DFT results

| Compound | System | Method | Remark | Result |
|---|---|---|---|---|
| V_N carrying 2 extra F atoms near the Al2O3/Al0.25Ga0.75N(0001) heterointerface | distance from interface 1 1.5 Å, within Al0.25Ga0.75N, (0001) Ga-face in contact with Al2O3 | HSE06 | one site in one model; one charge is only metastable; includes a wider rearrangement of the stack; the defect moves or rebonds away from this site; this method missed its lab check | (+2/+1) charge transition level above the VBM of Al0.25Ga0.75N -0.29 eV |
| N dangling bond back-bonded to two Si with F added, near the interface of Si3N4 with the polar faces of Al0.25Ga0.75N | 1.8 Å from the N-face Al0.25Ga0.75N (000-1) interface (interface 2) into the amorphous Si3N4 | HSE06 | one site in one model; a metastable level; a lower structure may be missing; a nearby site is lower; a lower state of another sort isn't counted; the carrier is trapped on other atoms nearby; this method missed its lab check | (+1/0) charge transition level above the VBM of Al0.25Ga0.75N 1.24 eV |
| O vacancy near the interface of SiO2 on the polar faces of Al0.25Ga0.75N | interface 1, a-SiO2 on the metal face of Al0.25Ga0.75N(0001), 1.4 Å into the SiO2, Ga/Si coordination 1/2 | TASK | one site in one model; a metastable level in HSE06; includes a wider rearrangement of the stack; not converged with the cell's size; the same calculation in HSE06 missed its lab check | (0/-1) charge transition level above the VBM of Al0.25Ga0.75N 3.19 eV |